DFT results

[r²SCAN] SnRhY₂ in P4/mmm: mean Bader basin volume (Y) = 16.2 Å³, mean Bader basin volume (Rh) = 27.1 Å³, mean Bader basin volume (Sn) = 33.8 Å³
[r²SCAN] UPa₃Rb₄O₁₂ in Im-3m: mean Bader basin volume (Rb) = 22.6 Å³, mean Bader basin volume (Pa) = 15.7 Å³, mean Bader basin volume (U) = 15.5 Å³, mean Bader basin volume (O) = 15.1 Å³
[r²SCAN] NiCaCN in P4/nmm: mean Bader basin volume (Ca) = 11.2 Å³, mean Bader basin volume (Ni) = 10.9 Å³, mean Bader basin volume (C) = 8.1 Å³, mean Bader basin volume (N) = 13.8 Å³
[r²SCAN] CoTiZr in P4/nmm: mean Bader basin volume (Zr) = 17.0 Å³, mean Bader basin volume (Ti) = 11.0 Å³, mean Bader basin volume (Co) = 22.5 Å³
[r²SCAN] NiTh₂B₁₀ in Pbam: mean Bader basin volume (Th) = 19.2 Å³, mean Bader basin volume (Ni) = 10.8 Å³, mean Bader basin volume (B) = 8.3 Å³
[r²SCAN] ZnNi₄Ca₂As₃ in P-4m2: mean Bader basin volume (Ca) = 12.8 Å³, mean Bader basin volume (Ni) = 14.2 Å³, mean Bader basin volume (Zn) = 14.4 Å³, mean Bader basin volume (As) = 20.6 Å³
[r²SCAN+rVV10] PdCs₂SeS in Imm2: mean Bader basin volume (Cs) = 34.9 Å³, mean Bader basin volume (Pd) = 21.6 Å³, mean Bader basin volume (Se) = 31.2 Å³, mean Bader basin volume (S) = 28.0 Å³
[r²SCAN] URh5Zn2 in I4/mmm: mean Bader basin volume (U) = 16.4 Å³, mean Bader basin volume (Rh) = 15.7 Å³, mean Bader basin volume (Zn) = 10.8 Å³
[r²SCAN+rVV10] CrTeSe in P3m1: mean Bader basin volume (Cr) = 11.0 Å³, mean Bader basin volume (Te) = 31.8 Å³, mean Bader basin volume (Se) = 27.1 Å³
[r²SCAN] BiRh₂La in Pnma: mean Bader basin volume (La) = 21.0 Å³, mean Bader basin volume (Rh) = 20.0 Å³, mean Bader basin volume (Bi) = 25.5 Å³
[r²SCAN] VCsOF₄ in Pnma: mean Bader basin volume (Cs) = 35.6 Å³, mean Bader basin volume (V) = 6.3 Å³, mean Bader basin volume (O) = 18.3 Å³, mean Bader basin volume (F) = 15.3 Å³
[r²SCAN+rVV10] NdCsS₂ in P6₃/mmc: mean Bader basin volume (Cs) = 36.4 Å³, mean Bader basin volume (Nd) = 19.4 Å³, mean Bader basin volume (S) = 33.6 Å³